{"formula": "gaseous Al(NEt2)3", "case": "name: tris(diethylamido)aluminium", "xc": "G0W0@ωB97X-D3(BJ)//ωB97X-D3(BJ)", "remark": "not checked against measurements", "ionisation energy of occupied level 20, counted from the highest, degenerate levels grouped [eV]": 27.1}
{"formula": "gaseous Zn(OH)(dmap)", "case": "name: (1-dimethylamino-2-propoxo)(hydroxo)zinc", "xc": "G0W0@ωB97X-D3(BJ)//ωB97X-D3(BJ)", "remark": "not checked against measurements", "ionisation energy of occupied level 20, counted from the highest, degenerate levels grouped [eV]": 17.1, "ionisation energy of occupied level 21, counted from the highest, degenerate levels grouped [eV]": 19.0, "ionisation energy of occupied level 22, counted from the highest, degenerate levels grouped [eV]": 20.6, "ionisation energy of occupied level 23, counted from the highest, degenerate levels grouped [eV]": 22.8, "ionisation energy of occupied level 24, counted from the highest, degenerate levels grouped [eV]": 23.7, "ionisation energy of occupied level 25, counted from the highest, degenerate levels grouped [eV]": 24.2}